Computed values

- F replacing a dangling-bond O with a single Al back bond near the interface between amorphous Al2O3 and monolayer WSe2, z = 1.0 Å into amorphous Al2O3, with z = 0 at interface 2: HSE06+D3(BJ) (remark: one site in one model; shallow levels aren't counted) stable charge state across the band gap of monolayer WSe2 0.00 e